We ran B2GP-PLYP-D3(BJ)//ωB97X-D3(BJ) on the gas-phase dissociative electron attachment e⁻ + C2F3Cl → C2F3 + Cl⁻ (parent molecule: chlorotrifluoroethylene) (remark: not checked against measurements) and found that its thermochemical onset at 0 K is 0.59 eV.
We ran PBE0-D3(BJ)//ωB97X-D3(BJ) on the gas-phase dissociative electron attachment e⁻ + CoCp(CO)2 → Co(CO)2 + Cp⁻ (remark: not checked against measurements) and found that its thermochemical onset at 0 K is 1.65 eV.
We ran B2GP-PLYP-D3(BJ)//ωB97X-D3(BJ) on the gas-phase dissociative ionization e⁻ + InMeBr2 → InBr2⁺ + CH3 + 2 e⁻ (remark: not checked against measurements) and found that its thermochemical onset at 0 K is 10.33 eV.
When the gas-phase dissociative electron attachment e⁻ + Ti(OiPr) → Ti + OiPr⁻ is calculated with r2SCAN-D4//ωB97X-D3(BJ) (remark: not checked against measurements; a ground state's spin is unsure), the thermochemical onset at 0 K is 2.95 eV.
We ran B2GP-PLYP-D3(BJ)//ωB97X-D3(BJ) on the gas-phase dissociative ionization e⁻ + GeMe2(OMe)2 → GeMe2(OMe) + OCH3⁺ (rearranged) + 2 e⁻ (remark: not checked against measurements) and found that its thermochemical onset at 0 K is 11.26 eV.
We ran B2GP-PLYP-D3(BJ)//ωB97X-D3(BJ) on the gas-phase dissociative ionization e⁻ + CHCl3 → CHCl2 + Cl⁺ + 2 e⁻ (remark: this method's mean absolute error is over its lab check's limit) and found that its thermochemical onset at 0 K is 15.94 eV.
We ran ωB97M-V//ωB97X-D3(BJ) on the gas-phase ion-pair formation e⁻ + GeMe2I → GeMeI⁺ + CH3⁻ + e⁻ (remark: not checked against measurements) and found that its thermochemical onset at 0 K is 10.12 eV.
When the gas-phase dissociative electron attachment e⁻ + RhF(CO)2 → Rh(CO)2 + F⁻ is calculated with ωB97M-V//ωB97X-D3(BJ) (remark: not checked against measurements), the thermochemical onset at 0 K is 1.05 eV.